Computed values

crystal; symmetry; case; theory; calculated VBM–CBM gap [eV]
scheelite-type strontium molybdate; -; -; GW (G₀W₀@r2SCAN); 6.00
RhCu2; I4/mmm; -; DFT (PBEsol); 0.00
ZnPt2In; Pmm2; on the lattice of MgPt2In; hybrid DFT (HSE06); 0.00
Ca3Hg2Ga; P4/mmm; -; hybrid DFT (HSE06); 0.00